According to r²SCAN+rVV10, an unsupported (112) nanosheet comprising 8 cationic layers of t-Hf0.5Zr0.5O2 (P42/nmc) (indexed on a 3.6 × 3.6 × 5.2 Å cell, Hf and Zr in alternate planes, with 1 HF taken up on each face per 37 Å² cell) (remark: not checked against measurements) has a bulk energy difference ΔE, parent phase minus monoclinic (P21/c) phase of 94.9 meV per cation.

According to r²SCAN+rVV10, a vacuum-separated HfO2 (011) slab containing 8 cation planes and constructed from the non-centrosymmetric orthorhombic structure (space group Pca2_1) (polar axis c, 1×2 cell, with 1 × (F⁻ added on the positive face and O replaced by F on the negative face) per 74 Å² cell) (remark: not checked against measurements) has a bulk energy difference ΔE, parent phase minus monoclinic (P21/c) phase of 44.8 meV per cation and a vacuum level offset ΔE_vac (positive polar face minus negative polar face) of -0.39 eV.

At the one-shot HSE06 on r²SCAN+rVV10 orbitals and geometries level, a free-standing (001) slab of nonpolar orthorhombic (Pbcn) ZrO2 with 6 cation layers (indexed on a 5.0 × 5.6 × 5.2 Å cell, with 2 H2O taken up on each face per 28 Å² cell) (remark: not checked against measurements) shows a bulk energy difference ΔE, parent phase minus monoclinic (P21/c) phase of 108.6 meV per cation.